[LAK on r²SCAN geometries] amorphous InGaZnO4 of low density (5.53 g/cm³), O atom (of a hydroxyl; neighbours Zn at 1.96 Å (which has 5 O), Zn at 2.11 Å (5 O), In at 2.26 Å (5 O); H at 0.974 Å; 0.97 Å from the defect) at interstitial H (charge +1; as a hydroxyl; nearest metals Zn at 2.3 Å, Zn at 2.4 Å, In at 2.5 Å, Ga at 2.7 Å and Ga at 3.4 Å) (remark: such values missed their lab check; a learned potential made the glass): quadrupole coupling C_Q of ¹⁷O = -5.36 MHz, field-gradient asymmetry η = 0.47
[r²SCAN-D4//ωB97X-D3(BJ)] gas-phase dissociative ionization e⁻ + GeMe3(NMe2) → GeMe3 + NMe2⁺ + 2 e⁻ (remark: not checked against measurements; a ground state's spin is unsure; the ion is taken intact, though it has a lower isomer): thermochemical threshold energy at 0 K = 11.55 eV